Formula	Symmetry	Theory	Orientationally averaged effective hole mass (harmonic average) [m_0]
Ba2SnS3	P-3m1	mBJ	1.716